LDA run on chalcopyrite magnesium germanium diphosphide, Cd_Ge, 1-in-8 replacement (remark: doubtful: it includes the strain energy of another functional's geometry) finished: substitution energy = 2.02 eV
PBEsol run on Ba4Ga2O [P21/m], Al_Ga (7-fold site), 1-in-8 replacement finished: substitution energy = 0.49 eV
r2SCAN run on MgAl2O4 [Cmcm], Mn substituting for Mg, 1 in 6 (remark: doubtful: two programs disagree under PBEsol) finished: substitution energy = 2.31 eV
r2SCAN run on Mg3Se2Te [Cc], As_Te, 1-in-8 replacement finished: substitution energy = 2.11 eV